Computed values

According to HSE06-D3(BJ)//r2SCAN+rVV10, the etch step *In + *OH + HCl(g) + H2O(g) → *In-Cl + H2O(g) + H2O(g) (HCl turning OH into H2O, with H2O as the proton's relay, with its Cl going to In) on OH-covered amorphous InGaZnO4 (6.9 nm⁻²) (lateral cell area of 1.16 nm²) (remark: not checked against measurements; one patch of a glass that a learned potential made; the surface is metastable, as it has a lower form) has a coadsorption energy of the two molecules before reaction (negative = bound) of -0.94 eV, an energy change of reaction, separated reactants to products after desorption of -1.17 eV, an energy of the adsorbed product state with respect to the separated reactants of -2.20 eV and a total desorption energy of both gaseous products of 1.03 eV. At the DFT-r2SCAN level, cubic Mo in Im-3m, cubic (under uniaxial tension along [210], all other stress components relaxed) shows an ε_trans along [001] at ε_axial = +13.4% of -2.3 %, an ε_trans along [001] at ε_axial = +15% of -2.7 % and an ε_trans along [001] at ε_axial = +17.5% of -3.3 %. At the rev-vdW-DF2 level, the band of the Si-H stretch of SiH bonded to three Si (2 modes per cell) at the reacting site after the step Cl* + H* → HCl(g) (with one atom from each of two neighbouring top atoms that aren't dimerised (SiH-Cl and SiH-H); each site atom also has an outer H) on Si(001)-(2×1) surface terminated with hydrogen except at the reaction site (lateral cell size 2.4 nm²) (remark: the product may have lower forms) shows a mean bond distance of the stretching bonds of 1.505 Å. According to r2SCAN on r2SCAN+rVV10 geometries, a Hf atom (in HfI3; bonded to 3 I, and to 3 O of the surface) of the adsorbed product of the step O-H* + HfI4 → O-HfI3* + HI on hydroxylated monoclinic HfO2(-111), with 2.3 terminal OH and 2.3 bridging OH per nm² (coverage 0.76 per nm²) (remark: the product may have lower forms) has a ground-state q_Bader(Hf) of 2.37 e, a final-state Bader charge of Hf, including the core-hole charge of 2.31 e and a Bader electron gain ΔN of the adsorbate in response to core ionization (overestimates the transferred charge) of 0.46.